{"formula": "Mo1 O8 Ta2", "sg": "Cmm2, orthorhombic", "case": "at 5 GPa", "xc": "DFT-r2SCAN", "remark": "doubtful", "electron effective mass [m_e]": 0.61}
{"formula": "layered hexagonal MgMoN2", "xc": "DFT-PBEsol", "electron effective mass [m_e]": 0.59}